At the DFT (r2SCAN) level, a sheet of Zr3NbTe8 in R-3m (1 layer) (remark: doubtful) shows a vacuum work function of 4.85 eV.
At the DFT (r2SCAN) level, the PtIr8(100) surface in I4/mmm, #139 (12.2 Å slab) shows a vacuum work function of 4.93 eV.
According to DFT-PBEsol, the (110) surface of Zr4WZn3 in P4/mmm (4.7 Å film) has a vacuum work function of 4.10 eV.
According to PBEsol+DMFT, the GaRhVTi(110) surface in F-43m, #216 (6.5 Å slab) has a theoretical VBM–CBM gap of 0.00 eV.
At the HISS level, the (100) surface of Ba4SbTe2Br in I4/mmm (3.4 Å film) shows an electron affinity χ of 1.98 eV.
According to DFT (LDA), the Zn3CdS3Se(010) surface in Cm, #8 (7.8 Å slab) has an electron affinity χ of 4.21 eV.
At the BEEF-vdW level, the Au5Hf(100) surface in C2/m, #12 (8.8 Å slab) shows an electronic DOS in a window of about ±0.2 eV centered on the Fermi energy of 0.494 states/eV per atom.
At the DFT (r2SCAN) level, a neutral Ta-site vacancy (v_Ta) (site 2 of 2) in V3NbTa2N6 in P-6, #174 (supercell of 36 atoms) shows an electronic DOS in a window of about ±0.4 eV centered on the Fermi energy of 0.265 states/eV per atom.